DFT results

- Heusler FeCo2Ga, uniaxial [111] strain of -1.5%: r2SCAN+SOC total magnetic moment per atom 1.28 μB/atom [measured: unstrained FeCo2Ga (Fm-3m): saturation moment per atom = 1.29 μB (at 4.2 or 5 K)]